DFT results

formula  space group  system  theory  remark  result
BaFe2As2  I4/mmm  (101) surface, ending in half a plane of Ba over Fe  r²SCAN  -  atom-projected moment m of the Fe atoms closest to the surface 2.81 μ_B
monoclinic ZrO2  P21/c  Sc on Zr's site next to Y on Zr's site  HSE06  the host may rearrange around Sc_Zr–Y_Zr(0)  E(2−/0) - E_VBM 1.28 eV; E_CBM - E(2−/0) 3.92 eV
Mg2P4SiSn  I-4  vacancy on the Sn sublattice  r2SCAN with HSE06 band edges  further charges may be stable  ZPL energy for electron capture by the +1 charge state 1.25 eV; structural relaxation energy after a defect of charge +1 captures an electron 0.60 eV; avg. phonon energy (e⁻ capture at q = +1) 23 meV; Huang–Rhys factor S (lower bound, electron capture, q = +1) 25.7; classical ΔE_b for nonradiative electron capture at charge +1 0.17 eV; emission peak energy for radiative electron capture in charge state +1 0.65 eV
Y3CuGeSe7  P63  Zr on Y's site  r2SCAN with HSE06 band edges  -  unpaired electron count at charge +1 0.00; unpaired electron count at charge 0 1
Al2MgSe4  R-3m  -  r2SCAN+rVV10  -  E_hull 23 meV atom⁻¹; atomization energy per atom 4.00 eV per atom; density 3.90 g/cm³
As3Ge2PZn2  C2  Li substituting for Zn  r2SCAN with HSE06 band edges  -  acceptor ionization energy (−/0) 0.02 eV; E_CBM - E(−/0) 1.33 eV
L12 Cu3Au  Pm-3m  (111) surface, ending in Cu3Au over Cu3Au  r²SCAN  -  average surface stress (f_xx + f_yy)/2 (positive in tension) 2.1 N/m
(10-1) CdHgTe2 surface  Cm  terminated by CdHgTe2 over CdHgTe2, from the bulk band edges  HSE06  -  electron affinity χ 4.76 eV
Ni3PdSi4  P21/m  dilute limit of Ga doping  r²SCAN  it replaces Si; with a chemical potential of -0.1 eV for the replaced atom  enthalpy of solution from the pure element -0.22 eV
(011) InRu2Y2 surface  Immm  terminated by In over YRu and, on the other side, terminated by YRu over YRu  r²SCAN  -  average surface energy 1.45 J m-2; mean direction-averaged surface stress (tensile positive) 1.2 N/m
Ba3Bi4O12  Im-3m  (310) surface, ending in half a plane of O over O  r²SCAN  -  E_vac − E_F 4.67 eV
sulvanite-type Cu3Se4V  -  Br substituting for Se  r2SCAN with HSE06 band edges  -  ZPL energy for electron capture by the +1 charge state 1.07 eV; structural relaxation energy after a defect of charge +1 captures an electron 0.11 eV; avg. phonon energy (e⁻ capture at q = +1) 23 meV; Huang–Rhys factor S (lower bound, electron capture, q = +1) 4.9; classical ΔE_b for nonradiative electron capture at charge +1 2.02 eV; emission peak energy for radiative electron capture in charge state +1 0.95 eV
Sr2Si2Se5  P21/c  P on Se's site, site 4e at 0.09 0.08 0.94  r2SCAN+rVV10 with HSE06 band edges  -  ZPL energy for electron capture by the 0 charge state 1.96 eV; structural relaxation energy after a defect of charge 0 captures an electron 0.43 eV; avg. phonon energy (e⁻ capture at q = 0) 32 meV; Huang–Rhys factor S (lower bound, electron capture, q = 0) 13.5; classical ΔE_b for nonradiative electron capture at charge 0 1.36 eV; emission peak energy for radiative electron capture in charge state 0 1.53 eV
SrCaNF  R3m  Li on Sr's site  r2SCAN with HSE06 band edges  further charges may be stable  acceptor ionization energy (−/0) 0.79 eV; E_CBM - E(−/0) 2.06 eV
(010) AlGa3O6 surface  P-1  terminated by 2 O over GaAlO2  r²SCAN  -  depth of empty surface states below the conduction band minimum 0.12 eV; average surface stress (f_xx + f_yy)/2 (positive in tension) 2.8 N/m
Cd2MgSSe2  Cmc21  N substituting for S, optimal growth conditions for forming the defect  r2SCAN+rVV10 with HSE06 band edges  further charges may be stable  E_f(q = 0, E_F = E_VBM) 2.77 eV; E_f(q = -1, E_F = E_VBM) 3.37 eV